{"formula": "bare diamond(001) (2×1) surface", "case": "neutral Al atom on C's site, slab model with a 1.01 nm² lateral cell", "xc": "rev-vdW-DF2//r2SCAN+rVV10", "remark": "r2SCAN+rVV10 missed its lab check; a structure isn't fully relaxed; its electronic state is in doubt", "E_seg, 9th → 4th layer, between dimer rows (negative if favorable) [eV]": -1.97}